1. gas-phase reaction AlH(NMe2)2 → AlH(NMe2) + NMe2: ωB97M(2)//PBE0-D3(BJ) (remark: not checked against measurements) ΔH_diss(298 K) of the bond 387.5 kJ/mol
2. gas-phase reaction BBr3(NHMe2) → BBr3 + HNMe2: ωB97M(2)//PBE0-D3(BJ) (remark: this method missed its lab check) ΔH_diss(298 K) of the bond 149.3 kJ/mol
3. the gas-phase reaction InCl2(dmae) → InCl2 + dmae, dmae: 2-dimethylaminoethoxo: r²SCAN-D4//PBE0-D3(BJ) (remark: not checked against measurements) ΔH_diss(298 K) of the bond 343.9 kJ/mol
4. gas-phase reaction MgClI → MgCl + I: ωB97M-V//PBE0-D3(BJ) (remark: not checked against measurements) ΔH_diss(298 K) of the bond 324.1 kJ/mol, ΔG_rxn at 298 K and 1 bar 288 kJ/mol, ΔG_rxn at 500 K and 1 bar 263 kJ/mol, ΔG_rxn at 700 K and 1 bar 238 kJ/mol
5. the gas-phase reaction Ir(acac)(CO)2 → Ir(acac)(CO) + CO, acac: acetylacetonato: r²SCAN-D4//PBE0-D3(BJ) (remark: not checked against measurements) ΔH_diss(298 K) of the bond 311.5 kJ/mol
6. gas-phase reaction Ir(MeCp)(C4H6) → Ir(MeCp) + butadiene, C4H6: butadiene: PBE0-D3(BJ) (remark: not checked against measurements) ΔH_diss(298 K) of the bond 463.6 kJ/mol, reaction entropy at 298 K and 1 bar 221 J/(mol K)
7. gas-phase reaction WFCl5 → WCl5 + F: ωB97M(2)//PBE0-D3(BJ) (remark: spin-orbit coupling is treated only roughly) ΔH_diss(298 K) of the bond 362.6 kJ/mol
8. gas-phase reaction ZnMe(OSiH3) → ZnMe + OSiH3: r²SCAN-D4//PBE0-D3(BJ) (remark: not checked against measurements) ΔH_diss(298 K) of the bond 434.7 kJ/mol
9. gas-phase reaction La(hfac)3 → La(hfac)2 + hfac, hfac: hexafluoroacetylacetonato: ωB97M-V//PBE0-D3(BJ) (remark: not checked against measurements) ΔH_diss(298 K) of the bond 462.3 kJ/mol, ΔG_rxn at 298 K and 1 bar 399 kJ/mol, ΔG_rxn at 500 K and 1 bar 352 kJ/mol, ΔG_rxn at 700 K and 1 bar 304 kJ/mol
10. gas-phase reaction ZrF(OMe)3 → Zr(OMe)3 + F: ωB97M-V//PBE0-D3(BJ) (remark: not checked against measurements) ΔH_diss(298 K) of the bond 648.1 kJ/mol, ΔG_rxn at 298 K and 1 bar 603 kJ/mol, ΔG_rxn at 500 K and 1 bar 571 kJ/mol, ΔG_rxn at 700 K and 1 bar 539 kJ/mol
11. the gas-phase reaction HfCl3(NH2) → HfCl3 + NH2: PBE0-D3(BJ) (remark: not checked against measurements) ΔH_diss(298 K) of the bond 436.0 kJ/mol, reaction entropy at 298 K and 1 bar 140 J/(mol K)
12. gas-phase reaction AlMe3(NCMe) → AlMe3 + MeCN, NCMe: acetonitrile: CCSD(T)//PBE0-D3(BJ) ΔH_diss(298 K) of the bond 70.6 kJ/mol
13. gas-phase reaction SnMe3(OiPr) → SnMe3 + OiPr: ωB97M(2)//PBE0-D3(BJ) (remark: not checked against measurements) ΔH_diss(298 K) of the bond 357.0 kJ/mol
14. the gas-phase reaction B(OH)2 → B(OH) + OH: ωB97M-V//PBE0-D3(BJ) (remark: not checked against measurements) ΔH_diss(298 K) of the bond 399.6 kJ/mol, ΔG_rxn at 298 K and 1 bar 355 kJ/mol, ΔG_rxn at 500 K and 1 bar 324 kJ/mol, ΔG_rxn at 700 K and 1 bar 294 kJ/mol
15. gas-phase reaction GeMe3I → GeMe2I + Me: CCSD(T)//PBE0-D3(BJ) ΔH_diss(298 K) of the bond 331.4 kJ/mol
16. gas-phase reaction Ta(NMe2) → Ta + NMe2: ωB97M-V//PBE0-D3(BJ) (remark: not checked against measurements; spin-orbit coupling is treated only roughly) ΔH_diss(298 K) of the bond 291.4 kJ/mol, ΔG_rxn at 298 K and 1 bar 252 kJ/mol, ΔG_rxn at 500 K and 1 bar 226 kJ/mol, ΔG_rxn at 700 K and 1 bar 201 kJ/mol